First-principles data

## Y3Rh3Ga8 [Immm]
r2SCAN results
absorption cross section per particle volume (C_abs/V) for a small sphere immersed in water, 400 to 700 nm: 13 μm²/μm³
absorption cross section per particle volume (C_abs/V) for a small sphere immersed in water, 700 to 1350 nm: 5.5 μm²/μm³

## CaMg8Ni4 [I4/mmm]
r2SCAN results
absorption cross section per particle volume (C_abs/V) for a small sphere immersed in water, 400 to 700 nm: 15 μm²/μm³
absorption cross section per particle volume (C_abs/V) for a small sphere immersed in water, 700 to 1350 nm: 5.2 μm²/μm³

## Y2Pt5Cu2Ga [P4/mbm]
r2SCAN results
absorption cross section per particle volume (C_abs/V) for a small sphere immersed in water, 400 to 700 nm: 16 μm²/μm³
absorption cross section per particle volume (C_abs/V) for a small sphere immersed in water, 700 to 1350 nm: 4.0 μm²/μm³

## Cs4KZn3F12 [Im-3m]
r2SCAN results
absorption cross section per particle volume (C_abs/V) for a small sphere immersed in water, 400 to 700 nm: 4.3 μm²/μm³
absorption cross section per particle volume (C_abs/V) for a small sphere immersed in water, 700 to 1350 nm: 1.2 μm²/μm³

## La3Sb2Se [P-3m1]
r2SCAN+rVV10 results
absorption cross section per particle volume (C_abs/V) for a small sphere immersed in water, 400 to 700 nm: 11 μm²/μm³
absorption cross section per particle volume (C_abs/V) for a small sphere immersed in water, 700 to 1350 nm: 7.3 μm²/μm³

## Cu2MgAsSe4 [I-42m]
r2SCAN results
absorption cross section per particle volume (C_abs/V) for a small sphere immersed in water, 400 to 700 nm: 12 μm²/μm³
absorption cross section per particle volume (C_abs/V) for a small sphere immersed in water, 700 to 1350 nm: 4.8 μm²/μm³

## La2Pd3InGe4 [P-4m2]
r2SCAN results
absorption cross section per particle volume (C_abs/V) for a small sphere immersed in water, 400 to 700 nm: 16 μm²/μm³
absorption cross section per particle volume (C_abs/V) for a small sphere immersed in water, 700 to 1350 nm: 7.4 μm²/μm³

## CaNi2Al9 [I4_1/amd]
r2SCAN results
absorption cross section per particle volume (C_abs/V) for a small sphere immersed in water, 400 to 700 nm: 12 μm²/μm³
absorption cross section per particle volume (C_abs/V) for a small sphere immersed in water, 700 to 1350 nm: 2.8 μm²/μm³